tetragonal Cs<sub>4</sub>RbCuO<sub>2</sub>Te in P4/mmm
functional: DFT (r2SCAN)
ΔE<sub>f</sub>: -1.2 eV per atom

rhombohedral Ba<sub>2</sub>LaTaO<sub>6</sub> in R-3
functional: r2SCAN+rVV10
ΔE<sub>f</sub>: -3.4 eV per atom

CdZn5Te6 in R3m
functional: DFT-PBEsol
ΔE<sub>f</sub>: -0.4 eV per atom

cubic MoNi<sub>3</sub> in Pm-3n
functional: DFT (r2SCAN)
ΔE<sub>f</sub>: 0.0 eV per atom

BeHgS2 in I-42d
functional: DFT-PBEsol
ΔE<sub>f</sub>: -0.6 eV per atom

rhombohedral ordered Mg<sub>0.4</sub>Zn<sub>0.6</sub>Se<sub>0.8</sub>Te<sub>0.2</sub> in R3m
functional: vdW-DF-cx
remark: doubtful: it includes the strain energy of another functional's geometry
ΔE<sub>f</sub>: -0.8 eV per atom

tetragonal Au<sub>2</sub>Cu<sub>3</sub> in I4/mmm
functional: LAK
remark: doubtful: it includes the strain energy of another functional's geometry
ΔE<sub>f</sub>: 0.0 eV per atom

hexagonal Fe<sub>3</sub>PbGe<sub>2</sub> in P-6m2
functional: DFT-PBEsol
ΔE<sub>f</sub>: 0.1 eV per atom

monoclinic LiSbS in P2<sub>1</sub>/m
functional: rVV10
ΔE<sub>f</sub>: -0.8 eV per atom

rhombohedral ordered PbS<sub>0.8</sub>Se<sub>0.2</sub> in R-3m
functional: DFT (r2SCAN)
ΔE<sub>f</sub>: -0.7 eV per atom

rhombohedral Ni<sub>3</sub>Ag<sub>2</sub>AuIn<sub>6</sub> in R-3
functional: PET-OMat-S (machine-learned potential)
ΔE<sub>f</sub>: -0.1 eV per atom

tetragonal ZrNb<sub>2</sub>Al<sub>2</sub> in P4/mbm
functional: vdW-DF2
ΔE<sub>f</sub>: -0.3 eV per atom

trigonal Cr<sub>7</sub>Al<sub>2</sub> in P-3m1
functional: PET-OMat-S (machine-learned potential)
ΔE<sub>f</sub>: 0.0 eV per atom

BaB2SiTe6 in P1
functional: DFT (r2SCAN)
ΔE<sub>f</sub>: -0.3 eV per atom

trigonal ordered HgS<sub>0.25</sub>Se<sub>0.5</sub>Te<sub>0.25</sub> in P3m1
functional: DFT (LDA)
ΔE<sub>f</sub>: -0.2 eV per atom

orthorhombic La<sub>2</sub>OsPd in Amm2
functional: PET-OMat-S (machine-learned potential)
remark: doubtful: it relaxed to a cell whose proportions differ from the given one's by over 8%
ΔE<sub>f</sub>: -0.3 eV per atom

monoclinic Co<sub>2</sub>PdPtNi<sub>8</sub> in C2/m
functional: PET-OMat-S (machine-learned potential)
ΔE<sub>f</sub>: 0.0 eV per atom

Y3CuO6 in P2/m
functional: DFT-PBEsol
ΔE<sub>f</sub>: -2.9 eV per atom

orthorhombic RaMg<sub>2</sub>TeS<sub>2</sub> in Immm
functional: DFT-PBEsol
ΔE<sub>f</sub>: -1.4 eV per atom

monoclinic SbGa<sub>3</sub>NAs<sub>3</sub> in Pm
functional: hybrid DFT (HSE06)
ΔE<sub>f</sub>: 0.0 eV per atom

NaAg3TiS4 in P-43m
functional: DFT (r2SCAN)
ΔE<sub>f</sub>: -0.9 eV per atom

cubic Ta<sub>3</sub>W<sub>5</sub> in Im-3m
functional: hybrid DFT (HSE06)
ΔE<sub>f</sub>: -0.1 eV per atom

cubic Ti<sub>2</sub>Rh in Fd-3m
functional: DFT (r2SCAN)
ΔE<sub>f</sub>: 0.0 eV per atom

orthorhombic Pb<sub>3</sub>Ge<sub>5</sub> in Amm2
functional: hybrid DFT (HSE06)
ΔE<sub>f</sub>: 0.3 eV per atom